Computed values

compound  space group  case  theory  remark  result  measured
V4In2BO  P-3m1, trigonal  -  PBEsol  -  density 7.052 g/cm³; mean distance to the nearest neighbour 2.249 Å; lattice constant a 3.112 Å; lattice constant c 12.92 Å; mean distance from the V site to its 3 nearest neighbours 2.036 Å  -
Li3CuNi3O8  R-3m  -  PBE  -  density 4.669 g/cm³; mean distance to the nearest neighbour 1.966 Å; lattice constant a 5.766 Å; lattice constant c 14.39 Å; mean distance from the Cu site to its 6 nearest neighbours 1.990 Å  -
CdBe4S4Te  R3m  -  PBE  -  density 3.691 g/cm³; mean distance to the nearest neighbour 2.180 Å; lattice constant a 3.691 Å; lattice constant c 46.25 Å; mean distance from the Be site to its 4 nearest neighbours 2.237 Å  -
MoReTe4  R3m  -  rev-vdW-DF2  -  density 8.527 g/cm³; mean distance to the nearest neighbour 2.718 Å; lattice constant a 3.613 Å; lattice constant c 40.95 Å; mean distance from the Te site to its 3 nearest neighbours 2.718 Å  -
GeSiCSn  Cm, monoclinic  at 20 GPa  r2SCAN  -  density 6.535 g/cm³; mean distance to the nearest neighbour 2.035 Å; shortest distance from Ge to its first shell of neighbours 2.315 Å; longest distance from Ge to its first shell of neighbours 3.298 Å; change in volume -19.83 %  -
tetragonal barium titanium oxide  -  -  r2SCAN  -  density 5.982 g/cm³; mean distance to the nearest neighbour 2.095 Å; lattice constant a 3.981 Å; lattice constant c 4.085 Å; mean distance from the Ba site to its 8 nearest neighbours 2.808 Å  density 5.9 g/cm³, a = 3.994, c = 4.038 Å (tetragonal, phase stable 263-397 K)
tetragonal Ruddlesden-Popper Sr3Hf2O7  I4/mmm, tetragonal  -  PBE  -  density 6.775 g/cm³; mean distance to the nearest neighbour 2.200 Å; lattice constant a 4.130 Å; lattice constant c 21.03 Å; mean distance from the Hf site to its 6 nearest neighbours 2.072 Å  -
tin zirconium tungsten sulfide SnZrWS6  P3m1, trigonal  -  rev-vdW-DF2  -  density 5.174 g/cm³; mean distance to the nearest neighbour 2.524 Å; lattice constant a 3.534 Å; lattice constant c 17.39 Å; mean distance from the S site to its 3 nearest neighbours 2.524 Å  -
Fe2P-type barium dichloride  -  -  PBE+D3(BJ)  -  density 4.003 g/cm³; mean distance to the nearest neighbour 3.135 Å; lattice constant a 8.048 Å; lattice constant c 4.620 Å; shortest distance from Ba to another atom 3.039 Å  a = 8.113, c = 4.675 Å (hexagonal); BaCl2 (orthorhombic, Pnma): density 3.86 g/cm³ (298 K)
Cd2Hg6S7Se  Cm, monoclinic  -  PBEsol  -  density 6.973 g/cm³; mean distance to the nearest neighbour 2.548 Å; lattice constant a 28.20 Å; lattice constant b 4.181 Å; lattice constant c 7.239 Å; β of the conventional cell 104.9 °  -
Cd4SSe2Te  Pmm2, orthorhombic  -  rev-vdW-DF2  -  density 6.680 g/cm³; mean distance to the nearest neighbour 2.758 Å; lattice constant a 4.072 Å; lattice constant b 11.48 Å; lattice constant c 4.078 Å; mean distance from the Cd site to its 3 nearest neighbours 2.825 Å  -
intermetallic Cu4Ti3Al  Im-3m, cubic  -  PBEsol  -  density 6.413 g/cm³; mean distance to the nearest neighbour 2.614 Å; lattice constant a 6.037 Å; mean distance from the Cu site to its 8 nearest neighbours 2.614 Å  -
zirconium titanium niobium nitride ZrTi3Nb2N6  P4/mmm, tetragonal  -  r2SCAN  -  density 6.699 g/cm³; mean distance to the nearest neighbour 2.120 Å; lattice constant a 3.096 Å; lattice constant c 13.05 Å; mean distance from the Zr site to its 6 nearest neighbours 2.217 Å  -
inverse Heusler Mn2CoGe  F-43m, cubic  +0.5% uniaxial strain along [001]  PBEsol  doubtful  density 8.892 g/cm³; mean distance to the nearest neighbour 2.447 Å; shortest distance from Co to its first shell of neighbours 2.447 Å; longest distance from Co to its first shell of neighbours 2.447 Å; mean transverse strain -0.206 %  -
intermetallic ZrNi4Zn  F-43m, cubic  -0.8% uniaxial strain along [001]  PBEsol  -  density 8.739 g/cm³; mean distance to the nearest neighbour 2.477 Å; shortest distance from Zr to its first shell of neighbours 2.757 Å; longest distance from Zr to its first shell of neighbours 2.891 Å; mean transverse strain 0.278 %  -
intermetallic MnRu3  R-3m, rhombohedral  -  PBEsol  not the ground state  density 11.05 g/cm³; mean distance to the nearest neighbour 2.585 Å; lattice constant a 8.425 Å; lattice constant c 2.628 Å; mean distance from the Ru site to its 8 nearest neighbours 2.596 Å  -